First-principles data

compound, space group, case, theory, "product ρλ of resistivity and mean free path (constant mean free path, along a) [×10⁻¹⁶ Ω m²]", "product ρλ of resistivity and mean free path (constant mean free path, along c) [×10⁻¹⁶ Ω m²]", "product ρλ of resistivity and mean free path (constant mean free path, from the conductivity's mean over directions) [×10⁻¹⁶ Ω m²]"
Cu2SrGe2, I4/mmm, at the r2SCAN equilibrium geometry, GGA-PBEsol, 14.9, 10.3, 13.0